{"compound": "NiSc7Br12", "space_group": "R-3", "method": "r2SCAN+rVV10", "bulk modulus [GPa]": 32}
{"compound": "LaMnRuC2", "space_group": "I-4m2", "method": "DFT-r2SCAN", "formation energy [eV per atom]": -0.12}